Relaxed structures from a DFT study of HCO adsorbed on Rh(111) precovered with 1.9 (EtCp) per nm²

They can include metastable forms and reference structures, such as a clean host or a free molecule. Learned potentials proposed many of the starting structures, and made any amorphous part.

A slab (C22H28ORh100), relaxed in rev-vdW-DF2 with the first 50 atoms held:
151
Lattice="13.4753 0 0 -6.7377 11.67 0 0 0 25" pbc="T T F"
Rh 0 1.556 6
Rh 2.695 1.556 6
Rh 5.39 1.556 6
Rh 8.085 1.556 6
Rh 10.78 1.556 6
Rh -1.347 3.89 6
Rh 1.348 3.89 6
Rh 4.043 3.89 6
Rh 6.738 3.89 6
Rh 9.433 3.89 6
Rh -2.695 6.224 6
Rh 0 6.224 6
Rh 2.695 6.224 6
Rh 5.39 6.224 6
Rh 8.085 6.224 6
Rh -4.043 8.558 6
Rh -1.347 8.558 6
Rh 1.348 8.558 6
Rh 4.043 8.558 6
Rh 6.738 8.558 6
Rh -5.39 10.892 6
Rh -2.695 10.892 6
Rh 0 10.892 6
Rh 2.695 10.892 6
Rh 5.39 10.892 6
Rh 1.348 0.778 8.2
Rh 4.043 0.778 8.2
Rh 6.738 0.778 8.2
Rh 9.433 0.778 8.2
Rh 12.128 0.778 8.2
Rh 0 3.112 8.2
Rh 2.695 3.112 8.2
Rh 5.39 3.112 8.2
Rh 8.085 3.112 8.2
Rh 10.78 3.112 8.2
Rh -1.347 5.446 8.2
Rh 1.348 5.446 8.2
Rh 4.043 5.446 8.2
Rh 6.738 5.446 8.2
Rh 9.433 5.446 8.2
Rh -2.695 7.78 8.2
Rh 0 7.78 8.2
Rh 2.695 7.78 8.2
Rh 5.39 7.78 8.2
Rh 8.085 7.78 8.2
Rh -4.043 10.114 8.2
Rh -1.347 10.114 8.2
Rh 1.348 10.114 8.2
Rh 4.043 10.114 8.2
Rh 6.738 10.114 8.2
Rh 5.395 9.342 10.348
Rh 0.007 0.011 10.364
Rh 2.707 0 10.363
Rh 10.782 0.022 10.378
Rh -1.349 2.338 10.375
Rh 1.341 2.339 10.36
Rh 6.738 2.341 10.367
Rh 9.444 2.33 10.364
Rh 4.041 2.356 10.384
Rh -2.684 4.671 10.375
Rh -0.005 4.679 10.392
Rh 2.698 4.658 10.376
Rh 5.386 4.669 10.374
Rh 8.086 4.663 10.369
Rh -4.044 7.009 10.378
Rh -1.333 7.003 10.388
Rh 1.363 7.001 10.356
Rh 4.055 6.992 10.369
Rh 6.733 6.996 10.363
Rh -5.37 9.327 10.373
Rh -2.694 9.33 10.374
Rh -0.011 9.322 10.373
Rh 2.701 9.33 10.353
Rh -1.354 11.669 10.366
Rh 1.339 11.665 10.353
Rh 5.389 1.532 12.51
Rh 8.079 1.541 12.512
Rh 2.683 1.555 12.519
Rh 1.361 3.88 12.498
Rh 9.405 3.889 12.504
Rh -2.715 6.214 12.502
Rh 8.097 6.237 12.507
Rh 4.07 8.592 12.503
Rh 6.73 8.568 12.511
Rh -5.409 10.909 12.505
Rh 0.027 10.896 12.511
Rh 2.68 10.883 12.526
Rh 5.386 10.874 12.503
Rh -0.003 1.541 12.61
Rh 6.739 3.862 12.595
Rh -0.021 6.212 12.563
Rh 2.695 6.262 12.586
Rh 1.37 8.566 12.622
Rh -2.702 10.906 12.608
Rh 10.764 1.532 12.746
Rh -1.358 3.891 12.676
Rh 5.405 6.242 12.672
Rh -1.357 8.566 12.667
Rh 4.036 3.887 12.759
Rh -4.078 8.575 12.752
C 1.711 7.228 14.148
O 0.699 6.502 14.53
C -0.512 1.87 14.639
C 6.262 4.123 14.631
C -2.688 10.317 14.636
C -0.665 3.341 14.67
C -2.065 3.663 14.713
C 6.211 5.594 14.656
C 4.84 6.02 14.724
C -1.944 8.067 14.715
C -1.504 9.433 14.674
C 11.591 1.301 14.774
C 10.654 2.395 14.757
C 4.855 3.65 14.784
C 3.997 4.807 14.769
C -3.417 8.069 14.764
C -3.879 9.433 14.777
H 2.606 1.832 14.869
H 6.848 8.537 14.899
H 5.171 10.849 14.91
H 2.638 11.143 14.882
H 0.124 4.014 15.015
H 7.058 6.2 14.981
H 2.348 7.617 14.975
H -0.529 9.773 15.03
H -5.53 10.803 14.957
H 5.104 1.538 15.066
H -2.475 4.598 15.1
H 4.513 6.976 15.139
H -1.336 7.242 15.083
H 0.297 1.408 15.219
H 9.642 2.339 15.161
H 7.054 3.601 15.183
H 2.989 4.826 15.185
H -3.975 7.225 15.174
H -2.67 11.252 15.206
C -5.091 9.949 15.519
C 4.671 11.656 15.493
C 4.593 2.387 15.568
C 3.131 2.051 15.823
C 7.301 8.93 15.834
C 3.241 11.245 15.808
H 2.6 2.884 16.309
H 3.22 10.272 16.321
H 11.986 0.06 16.438
H 7.699 8.078 16.407
H 6.494 9.387 16.424
H 9.472 0.313 16.451
H 3.034 1.168 16.472
H 5.113 2.51 16.541
H -4.715 10.385 16.467

A slab (C22H28ORh100), relaxed in rev-vdW-DF2 with the first 50 atoms held:
151
Lattice="13.4753 0 0 -6.7377 11.67 0 0 0 25" pbc="T T F"
Rh 0 1.556 6
Rh 2.695 1.556 6
Rh 5.39 1.556 6
Rh 8.085 1.556 6
Rh 10.78 1.556 6
Rh -1.347 3.89 6
Rh 1.348 3.89 6
Rh 4.043 3.89 6
Rh 6.738 3.89 6
Rh 9.433 3.89 6
Rh -2.695 6.224 6
Rh 0 6.224 6
Rh 2.695 6.224 6
Rh 5.39 6.224 6
Rh 8.085 6.224 6
Rh -4.043 8.558 6
Rh -1.347 8.558 6
Rh 1.348 8.558 6
Rh 4.043 8.558 6
Rh 6.738 8.558 6
Rh -5.39 10.892 6
Rh -2.695 10.892 6
Rh 0 10.892 6
Rh 2.695 10.892 6
Rh 5.39 10.892 6
Rh 1.348 0.778 8.2
Rh 4.043 0.778 8.2
Rh 6.738 0.778 8.2
Rh 9.433 0.778 8.2
Rh 12.128 0.778 8.2
Rh 0 3.112 8.2
Rh 2.695 3.112 8.2
Rh 5.39 3.112 8.2
Rh 8.085 3.112 8.2
Rh 10.78 3.112 8.2
Rh -1.347 5.446 8.2
Rh 1.348 5.446 8.2
Rh 4.043 5.446 8.2
Rh 6.738 5.446 8.2
Rh 9.433 5.446 8.2
Rh -2.695 7.78 8.2
Rh 0 7.78 8.2
Rh 2.695 7.78 8.2
Rh 5.39 7.78 8.2
Rh 8.085 7.78 8.2
Rh -4.043 10.114 8.2
Rh -1.347 10.114 8.2
Rh 1.348 10.114 8.2
Rh 4.043 10.114 8.2
Rh 6.738 10.114 8.2
Rh 5.396 9.342 10.349
Rh 0.007 0.009 10.365
Rh 5.383 0 10.371
Rh 10.783 0.022 10.379
Rh -1.349 2.338 10.374
Rh 1.342 2.337 10.36
Rh 6.738 2.348 10.38
Rh 9.445 2.329 10.366
Rh 4.042 2.354 10.378
Rh -2.685 4.67 10.375
Rh -0.007 4.679 10.392
Rh 2.695 4.656 10.375
Rh 5.389 4.667 10.37
Rh 8.082 4.657 10.382
Rh -4.044 7.008 10.376
Rh -1.333 7.002 10.387
Rh 1.362 7.003 10.355
Rh 4.047 6.996 10.356
Rh 6.735 6.994 10.357
Rh -5.37 9.325 10.375
Rh -2.693 9.329 10.375
Rh -0.012 9.323 10.373
Rh 2.699 9.333 10.354
Rh -4.031 11.668 10.362
Rh 1.339 11.667 10.354
Rh 2.685 1.55 12.512
Rh 5.392 1.529 12.509
Rh 8.086 1.539 12.513
Rh 1.359 3.879 12.498
Rh 9.412 3.886 12.505
Rh -2.71 6.213 12.502
Rh 8.095 6.232 12.507
Rh 4.071 8.585 12.504
Rh 6.73 8.556 12.514
Rh -5.407 10.904 12.505
Rh 0.027 10.895 12.512
Rh 2.681 10.886 12.527
Rh 5.389 10.87 12.503
Rh 0.004 1.541 12.609
Rh -0.016 6.213 12.564
Rh 5.392 6.244 12.586
Rh 2.701 6.265 12.587
Rh 1.372 8.568 12.623
Rh -2.702 10.906 12.622
Rh -1.357 3.891 12.678
Rh 4.026 3.889 12.715
Rh 6.74 3.885 12.707
Rh -4.079 8.567 12.745
Rh -1.355 8.565 12.666
Rh 10.771 1.53 12.751
C 1.726 7.231 14.149
O 0.712 6.509 14.535
C -0.493 1.873 14.638
C 5.393 5.731 14.631
C -2.698 10.282 14.644
C -0.652 3.343 14.67
C 6.097 3.465 14.741
C -2.054 3.658 14.717
C 6.562 4.825 14.694
C 4.204 4.86 14.707
C -1.947 8.034 14.708
C -1.51 9.401 14.678
C 11.613 1.297 14.777
C 10.671 2.387 14.764
C 4.611 3.482 14.777
C -3.419 8.03 14.752
C -3.886 9.392 14.774
H 6.886 8.44 14.871
H 5.192 10.843 14.899
H 2.659 11.145 14.891
H 0.134 4.021 15.013
H 2.373 7.619 14.969
H -0.538 9.741 15.042
H -5.551 10.744 14.959
H -2.466 4.592 15.106
H 3.246 5.21 15.095
H 7.537 5.153 15.06
H -1.335 7.208 15.072
H 0.324 1.415 15.211
H 4.162 1.435 15.18
H 9.661 2.327 15.173
H 6.667 2.63 15.155
H 5.405 6.683 15.172
H -3.98 7.183 15.153
H -2.686 11.201 15.24
H 2.764 2.511 15.271
C 3.836 2.429 15.525
C -5.103 9.891 15.517
C 4.698 11.649 15.49
C 7.301 8.852 15.815
C 3.27 11.237 15.813
H 3.251 10.259 16.317
H 12.021 0.045 16.431
H 7.702 8.01 16.401
H 6.468 9.295 16.38
H 9.509 0.299 16.468
H -4.737 10.325 16.47
C 4.027 2.548 17.045
H 5.088 2.447 17.321
H 3.675 3.524 17.41
H 3.464 1.762 17.57

A slab (C22H28ORh100), relaxed in rev-vdW-DF2 with the first 50 atoms held:
151
Lattice="13.4753 0 0 -6.7377 11.67 0 0 0 25" pbc="T T F"
Rh 0 1.556 6
Rh 2.695 1.556 6
Rh 5.39 1.556 6
Rh 8.085 1.556 6
Rh 10.78 1.556 6
Rh -1.347 3.89 6
Rh 1.348 3.89 6
Rh 4.043 3.89 6
Rh 6.738 3.89 6
Rh 9.433 3.89 6
Rh -2.695 6.224 6
Rh 0 6.224 6
Rh 2.695 6.224 6
Rh 5.39 6.224 6
Rh 8.085 6.224 6
Rh -4.043 8.558 6
Rh -1.347 8.558 6
Rh 1.348 8.558 6
Rh 4.043 8.558 6
Rh 6.738 8.558 6
Rh -5.39 10.892 6
Rh -2.695 10.892 6
Rh 0 10.892 6
Rh 2.695 10.892 6
Rh 5.39 10.892 6
Rh 1.348 0.778 8.2
Rh 4.043 0.778 8.2
Rh 6.738 0.778 8.2
Rh 9.433 0.778 8.2
Rh 12.128 0.778 8.2
Rh 0 3.112 8.2
Rh 2.695 3.112 8.2
Rh 5.39 3.112 8.2
Rh 8.085 3.112 8.2
Rh 10.78 3.112 8.2
Rh -1.347 5.446 8.2
Rh 1.348 5.446 8.2
Rh 4.043 5.446 8.2
Rh 6.738 5.446 8.2
Rh 9.433 5.446 8.2
Rh -2.695 7.78 8.2
Rh 0 7.78 8.2
Rh 2.695 7.78 8.2
Rh 5.39 7.78 8.2
Rh 8.085 7.78 8.2
Rh -4.043 10.114 8.2
Rh -1.347 10.114 8.2
Rh 1.348 10.114 8.2
Rh 4.043 10.114 8.2
Rh 6.738 10.114 8.2
Rh 1.347 2.336 10.348
Rh 10.772 4.668 10.349
Rh 5.389 0.007 10.382
Rh 8.087 0.008 10.364
Rh 4.062 2.321 10.376
Rh 6.74 2.331 10.374
Rh 9.434 2.316 10.387
Rh 12.117 2.322 10.372
Rh 0.001 4.689 10.373
Rh 2.702 4.675 10.364
Rh 5.399 4.666 10.361
Rh 8.078 4.668 10.363
Rh -4.043 7.012 10.364
Rh -1.334 7 10.364
Rh 1.347 7.005 10.378
Rh 4.036 7.001 10.362
Rh 6.736 7.02 10.384
Rh -2.692 9.333 10.371
Rh 0.015 9.341 10.377
Rh 2.695 9.331 10.377
Rh 5.395 9.321 10.378
Rh 8.079 9.336 10.375
Rh -6.731 11.658 10.372
Rh -4.052 11.661 10.364
Rh 4.047 11.651 10.356
Rh 0.013 1.579 12.504
Rh 2.681 1.56 12.512
Rh -1.355 3.902 12.518
Rh 1.343 3.865 12.502
Rh 4.023 3.899 12.506
Rh 9.447 3.921 12.505
Rh -2.7 6.219 12.509
Rh 5.377 6.213 12.52
Rh 8.084 6.201 12.51
Rh 4.055 8.531 12.499
Rh -1.369 8.564 12.506
Rh -2.688 10.905 12.508
Rh 0.003 10.882 12.504
Rh 10.798 1.609 12.573
Rh 6.728 3.906 12.608
Rh 2.691 6.202 12.612
Rh -4.038 8.539 12.594
Rh 2.703 10.893 12.6
Rh 5.354 10.893 12.599
Rh 8.08 1.564 12.657
Rh -0.012 6.206 12.74
Rh 1.35 8.567 12.693
Rh -5.392 10.904 12.669
Rh 5.365 1.566 12.756
Rh 6.733 8.539 12.771
C 4.007 11.288 14.147
O 10.811 0.859 14.53
C 6.773 3.301 14.633
C 2.172 6.511 14.641
C -4.494 8.827 14.63
C 7.521 1.055 14.708
C 7.959 2.421 14.663
C 2.023 7.983 14.681
C 0.624 8.312 14.724
C -4.608 10.298 14.656
C -5.997 10.666 14.724
C 6.047 1.052 14.762
C 5.583 2.417 14.779
H -1.428 4.143 14.833
C 0.797 5.948 14.769
C -0.135 7.046 14.757
C 7.599 8.296 14.789
C 6.695 9.414 14.778
H 2.819 1.554 14.899
H 1.113 3.825 14.888
H 5.365 6.477 14.921
H 8.941 2.753 15.008
H 3.948 3.799 14.969
H 7.875 6.179 15.03
H 3.983 10.553 14.986
H -3.789 10.936 14.988
H 8.125 0.229 15.086
H 2.817 8.634 15.053
H 0.215 9.244 15.12
H -6.377 11.607 15.127
H 5.49 0.208 15.177
H 6.795 4.235 15.204
H 2.979 6.046 15.222
H -1.151 6.99 15.155
H -3.678 8.343 15.183
H 5.699 9.383 15.219
C 4.377 2.937 15.525
C 0.606 4.626 15.473
C 7.377 7.018 15.561
C 3.282 1.929 15.835
C -0.828 4.21 15.766
C 5.925 6.67 15.86
H -0.861 3.218 16.24
H 3.671 1.065 16.397
H 2.484 2.39 16.435
H 1.172 4.689 16.425
H -1.335 4.929 16.428
H 5.412 7.486 16.393
H 4.758 3.363 16.476
H 5.854 5.769 16.486
H 7.929 7.128 16.516

A slab (C22H28ORh100), relaxed in rev-vdW-DF2 with the first 50 atoms held:
151
Lattice="13.4753 0 0 -6.7377 11.67 0 0 0 25" pbc="T T F"
Rh 0 1.556 6
Rh 2.695 1.556 6
Rh 5.39 1.556 6
Rh 8.085 1.556 6
Rh 10.78 1.556 6
Rh -1.347 3.89 6
Rh 1.348 3.89 6
Rh 4.043 3.89 6
Rh 6.738 3.89 6
Rh 9.433 3.89 6
Rh -2.695 6.224 6
Rh 0 6.224 6
Rh 2.695 6.224 6
Rh 5.39 6.224 6
Rh 8.085 6.224 6
Rh -4.043 8.558 6
Rh -1.347 8.558 6
Rh 1.348 8.558 6
Rh 4.043 8.558 6
Rh 6.738 8.558 6
Rh -5.39 10.892 6
Rh -2.695 10.892 6
Rh 0 10.892 6
Rh 2.695 10.892 6
Rh 5.39 10.892 6
Rh 1.348 0.778 8.2
Rh 4.043 0.778 8.2
Rh 6.738 0.778 8.2
Rh 9.433 0.778 8.2
Rh 12.128 0.778 8.2
Rh 0 3.112 8.2
Rh 2.695 3.112 8.2
Rh 5.39 3.112 8.2
Rh 8.085 3.112 8.2
Rh 10.78 3.112 8.2
Rh -1.347 5.446 8.2
Rh 1.348 5.446 8.2
Rh 4.043 5.446 8.2
Rh 6.738 5.446 8.2
Rh 9.433 5.446 8.2
Rh -2.695 7.78 8.2
Rh 0 7.78 8.2
Rh 2.695 7.78 8.2
Rh 5.39 7.78 8.2
Rh 8.085 7.78 8.2
Rh -4.043 10.114 8.2
Rh -1.347 10.114 8.2
Rh 1.348 10.114 8.2
Rh 4.043 10.114 8.2
Rh 6.738 10.114 8.2
Rh 2.694 9.341 10.345
Rh 0.003 0.007 10.353
Rh 5.388 0 10.376
Rh 8.069 0.006 10.372
Rh 10.776 0.009 10.353
Rh 1.349 2.339 10.366
Rh 4.052 2.327 10.36
Rh 6.727 2.347 10.396
Rh 9.42 2.344 10.369
Rh -1.351 2.358 10.38
Rh -2.689 4.657 10.393
Rh -0.003 4.669 10.374
Rh 2.695 4.665 10.364
Rh 5.405 4.662 10.363
Rh 8.087 4.667 10.378
Rh -1.342 6.995 10.38
Rh 1.336 7.004 10.363
Rh 4.047 6.996 10.358
Rh 6.75 7.003 10.387
Rh 9.428 6.988 10.382
Rh -2.697 9.339 10.371
Rh 5.382 9.341 10.351
Rh 8.073 9.325 10.364
Rh -0.005 9.351 10.366
Rh -4.028 11.656 10.372
Rh -0.015 1.517 12.509
Rh 8.097 1.542 12.501
Rh 10.776 1.548 12.527
Rh 2.675 1.561 12.502
Rh 4.034 3.882 12.507
Rh -2.692 6.247 12.503
Rh 5.363 6.229 12.495
Rh 2.722 6.264 12.505
Rh -1.349 8.547 12.503
Rh -4.05 8.563 12.513
Rh 1.367 8.57 12.507
Rh -5.394 10.889 12.508
Rh 2.684 10.902 12.506
Rh 5.357 1.545 12.618
Rh 1.367 3.884 12.575
Rh 9.424 3.866 12.601
Rh 4.024 8.581 12.627
Rh 6.762 8.563 12.567
Rh 5.366 10.903 12.628
Rh 6.707 3.888 12.714
Rh 0.018 6.244 12.677
Rh 8.088 6.232 12.696
Rh -2.725 10.877 12.74
Rh 0.007 10.884 12.682
Rh -1.329 3.878 12.779
C 5.029 9.558 14.162
O 6.107 8.932 14.535
C 5.355 0.905 14.644
C 8.872 4.142 14.626
C 1.011 4.214 14.616
C 0.842 5.683 14.645
C 6.569 0.058 14.681
C 7.494 3.623 14.702
C 8.746 5.615 14.686
C -0.561 5.986 14.733
C 7.353 5.963 14.741
C -2.04 10.3 14.739
C -0.564 10.346 14.706
H -0.002 1.5 14.844
C -0.344 3.625 14.784
C -1.293 4.706 14.801
C 6.556 4.716 14.791
H -5.262 10.662 14.839
C -2.543 11.65 14.774
H 4.508 4.021 14.908
H 2.521 1.307 14.994
H 10.953 1.744 14.957
H 9.544 6.266 15.049
H 1.636 6.356 14.975
H 4.373 6.552 15.011
H 4.38 9.927 14.987
H 7.533 0.415 15.05
H 7.293 2.637 15.123
H -0.972 6.909 15.146
H 6.972 6.916 15.108
H -2.582 9.438 15.13
H 0.056 9.535 15.093
H 5.325 1.829 15.234
H 9.64 3.62 15.201
H 1.852 3.762 15.157
H -2.268 4.644 15.277
C 2.968 0.439 15.527
C -0.478 2.289 15.474
C 5.226 4.609 15.52
C -4.836 11.054 15.785
C 11.596 1.838 15.855
C 4.582 5.937 15.906
H 11.629 0.849 16.336
H -4.434 10.191 16.338
H 0.153 2.338 16.385
H 5.398 4.007 16.434
H 3.627 5.758 16.422
H -5.67 11.47 16.369
H 3.327 0.842 16.497
H 11.117 2.541 16.555
H 5.225 6.527 16.576

A slab (C21H27Rh100), relaxed in rev-vdW-DF2 with the first 50 atoms held:
148
Lattice="13.4753 0 0 -6.7377 11.67 0 0 0 25" pbc="T T F"
Rh 0 1.556 6
Rh 2.695 1.556 6
Rh 5.39 1.556 6
Rh 8.085 1.556 6
Rh 10.78 1.556 6
Rh -1.347 3.89 6
Rh 1.348 3.89 6
Rh 4.043 3.89 6
Rh 6.738 3.89 6
Rh 9.433 3.89 6
Rh -2.695 6.224 6
Rh 0 6.224 6
Rh 2.695 6.224 6
Rh 5.39 6.224 6
Rh 8.085 6.224 6
Rh -4.043 8.558 6
Rh -1.347 8.558 6
Rh 1.348 8.558 6
Rh 4.043 8.558 6
Rh 6.738 8.558 6
Rh -5.39 10.892 6
Rh -2.695 10.892 6
Rh 0 10.892 6
Rh 2.695 10.892 6
Rh 5.39 10.892 6
Rh 1.348 0.778 8.2
Rh 4.043 0.778 8.2
Rh 6.738 0.778 8.2
Rh 9.433 0.778 8.2
Rh 12.128 0.778 8.2
Rh 0 3.112 8.2
Rh 2.695 3.112 8.2
Rh 5.39 3.112 8.2
Rh 8.085 3.112 8.2
Rh 10.78 3.112 8.2
Rh -1.347 5.446 8.2
Rh 1.348 5.446 8.2
Rh 4.043 5.446 8.2
Rh 6.738 5.446 8.2
Rh 9.433 5.446 8.2
Rh -2.695 7.78 8.2
Rh 0 7.78 8.2
Rh 2.695 7.78 8.2
Rh 5.39 7.78 8.2
Rh 8.085 7.78 8.2
Rh -4.043 10.114 8.2
Rh -1.347 10.114 8.2
Rh 1.348 10.114 8.2
Rh 4.043 10.114 8.2
Rh 6.738 10.114 8.2
Rh 0.006 0.008 10.368
Rh 5.381 0.003 10.365
Rh 8.077 0 10.353
Rh 10.782 0.023 10.378
Rh 1.341 2.33 10.364
Rh 6.738 2.343 10.368
Rh 9.444 2.331 10.367
Rh 12.125 2.337 10.376
Rh 4.041 2.352 10.385
Rh -2.686 4.67 10.377
Rh -0.01 4.664 10.376
Rh 2.703 4.653 10.375
Rh 5.389 4.666 10.375
Rh 8.087 4.664 10.373
Rh -1.353 7.012 10.364
Rh 1.353 6.993 10.355
Rh 4.058 6.989 10.366
Rh 6.731 6.996 10.364
Rh 9.427 7.01 10.379
Rh -5.371 9.325 10.379
Rh -2.697 9.334 10.376
Rh -0.013 9.329 10.369
Rh 2.699 9.336 10.352
Rh 5.397 9.342 10.352
Rh -4.034 11.669 10.365
Rh 5.39 1.534 12.513
Rh 8.079 1.543 12.515
Rh 2.682 1.552 12.521
Rh 1.359 3.898 12.508
Rh 9.408 3.894 12.509
Rh -2.698 6.216 12.503
Rh 0.016 6.235 12.51
Rh 2.672 6.241 12.507
Rh 8.094 6.237 12.509
Rh 1.363 8.552 12.516
Rh 4.038 8.572 12.512
Rh 6.725 8.564 12.516
Rh -5.408 10.904 12.509
Rh 0.025 10.903 12.509
Rh 2.679 10.88 12.521
Rh 5.38 10.865 12.508
Rh -0.002 1.544 12.61
Rh 6.738 3.868 12.606
Rh -2.697 10.902 12.613
Rh 10.768 1.536 12.743
Rh -1.344 3.908 12.688
Rh 5.395 6.242 12.671
Rh -1.326 8.555 12.675
Rh 4.031 3.88 12.76
Rh -4.062 8.566 12.76
C -0.511 1.861 14.638
C 6.232 4.165 14.635
C -2.644 10.294 14.636
C -0.661 3.333 14.678
C -2.062 3.659 14.718
C 6.143 5.638 14.66
C 4.76 6.029 14.714
C -1.887 8.047 14.714
C -1.454 9.416 14.672
C 11.591 1.295 14.77
C 10.656 2.391 14.755
C 4.836 3.659 14.784
C 3.95 4.796 14.757
C -3.364 8.041 14.761
C -3.831 9.406 14.781
H 2.621 1.802 14.876
H 6.878 8.551 14.901
H 5.163 10.841 14.905
H 2.63 11.155 14.879
H 0.132 3.99 15.041
H 6.97 6.262 15.002
H -0.481 9.764 15.029
H -5.463 10.79 14.978
H 5.126 1.553 15.07
H -2.474 4.59 15.112
H 4.394 6.979 15.108
H -1.287 7.22 15.097
H 0.297 1.396 15.218
H 9.643 2.336 15.157
H 7.031 3.669 15.201
H 2.938 4.794 15.163
H -3.919 7.197 15.175
H -2.625 11.227 15.21
C -5.035 9.925 15.532
C 4.668 11.65 15.488
C 4.6 2.393 15.571
C 3.145 2.029 15.828
C 7.342 8.92 15.839
C 3.235 11.247 15.805
H 2.6 2.852 16.318
H 3.209 10.271 16.311
H 11.984 0.05 16.432
H 7.73 8.052 16.396
H 6.546 9.381 16.442
H 9.474 0.316 16.452
H 3.066 1.143 16.476
H 5.118 2.527 16.543
H -4.652 10.347 16.484
